We ran HSE06 on Sr2La2MgMnO8 (space group Pmm2) and found that its computed direct gap E_g^dir is 3.77 eV.

When orthorhombic chromium(VI) oxide (CrO3) (space group Pnma) is calculated with HSE06, the computed direct gap E_g^dir is 2.71 eV and the computed E_g^SOC is 2.67 eV. When CrO3 (Ama2) is measured, the band gap is 2.0 eV and the optical gap is 2.0 eV.

We ran HSE06 on cubic Np1 O6 Rb2 Tb1 (space group Fm-3m) (remark: 4f levels left out) and found that its computed direct gap E_g^dir is 3.08 eV, its computed E_g^SOC is 2.71 eV and its computed minimum direct band gap with spin-orbit coupling is 2.72 eV.

When orthorhombic Cs1 Cu2 H3 (space group Cmcm) is calculated with HSE06, the computed direct gap E_g^dir is 2.64 eV and the computed E_g^SOC is 2.63 eV.

We ran HSE06 on NaCl-type barium selenide and found that its computed direct gap E_g^dir is 3.04 eV, its computed E_g^SOC is 2.66 eV and its computed minimum direct band gap with spin-orbit coupling is 2.86 eV. Experimentally, it has a smallest direct gap of 3.66 eV (NaCl structure, 2 K, at X) and a band gap of 3.7 eV.

When orthorhombic Cr2 S4 Y1 (space group Imma) is calculated with HSE06, the computed direct gap E_g^dir is 1.96 eV.

We ran HSE06 on BaHo4Si5O17 (space group P21/m) (remark: 4f levels left out) and found that its computed direct gap E_g^dir is 6.64 eV.

When tetragonal Sr1 Te3 (space group P-42_1m) is calculated with HSE06, the computed direct gap E_g^dir is 1.51 eV, the computed E_g^SOC is 1.26 eV and the computed minimum direct band gap with spin-orbit coupling is 1.34 eV.

We ran HSE06 on monoclinic Li1 Ni2 O10 P3 (space group P2_1/m) and found that its computed direct gap E_g^dir is 5.68 eV.

We ran r2SCAN+rVV10 on monoclinic As1 Rb1 S3 Tl1 (space group C2/m) and found that its computed direct gap E_g^dir is 1.80 eV and its computed E_g^SOC is 1.66 eV.

When AgFe2S3 (space group P21/c) is calculated with HSE06, the computed direct gap E_g^dir is 2.24 eV.

When triclinic N2 O1 Ti2 (space group P1) is calculated with HSE06, the computed direct gap E_g^dir is 2.01 eV and the computed E_g^SOC is 2.01 eV.

When TbTmS2Cl2 (space group Pmm2) is calculated with HSE06 (remark: 4f levels left out), the computed direct gap E_g^dir is 3.80 eV.

When orthorhombic Ca1 Li1 N1 (space group Pnma) is calculated with HSE06, the computed direct gap E_g^dir is 2.40 eV and the computed E_g^SOC is 2.40 eV.

When COS (space group R3m) is calculated with HSE06, the computed direct gap E_g^dir is 6.07 eV and the computed E_g^SOC is 5.89 eV.

When ramsdellite titania (space group Pnma) is calculated with GW (G0W0@r2SCAN), the computed direct gap E_g^dir is 4.37 eV, the Z(VBM) is 0.73 and the renormalisation factor Z at the conduction-band minimum is 0.73. In experiments on TiO2 (anatase, I41/amd), the smallest direct gap is 3.5 eV.

We ran HSE06 on monoclinic O5 Se2 Ti1 (space group C2/c) and found that its computed direct gap E_g^dir is 2.89 eV and its computed E_g^SOC is 2.79 eV.

We ran HSE06 on triclinic C4 Cs4 N4 Re6 S9 (space group P-1) and found that its computed direct gap E_g^dir is 2.27 eV, its computed E_g^SOC is 2.10 eV and its computed minimum direct band gap with spin-orbit coupling is 2.17 eV.

We ran HSE06 on rhombohedral Br8 Mg1 Pb3 (space group R-3m) and found that its computed direct gap E_g^dir is 3.70 eV, its computed E_g^SOC is 3.18 eV and its computed minimum direct band gap with spin-orbit coupling is 3.18 eV.

We ran HSE06 on monoclinic Gd3 O10 U2 (space group Cm) and found that its computed direct gap E_g^dir is 2.42 eV.

We ran GW (G0W0@r2SCAN) on tetragonal Ba3 O5 Ti1 (space group I4/mcm) and found that its computed direct gap E_g^dir is 4.79 eV, its Z(VBM) is 0.75, its renormalisation factor Z at the conduction-band minimum is 0.83, its computed E_g^SOC is 4.76 eV and its computed minimum direct band gap with spin-orbit coupling is 4.77 eV.

When tetragonal Gd1 Np1 O4 (space group P4/mmm) is calculated with HSE06, the computed direct gap E_g^dir is 2.33 eV.

When tetragonal As4 Pt4 Ti3 (space group I-42m) is calculated with r2SCAN, the computed direct gap E_g^dir is 1.08 eV and the computed E_g^SOC is 0.85 eV.

We ran HSE06 on triclinic C10H20N4O3 (space group P-1) and found that its computed direct gap E_g^dir is 5.55 eV and its computed E_g^SOC is 5.47 eV.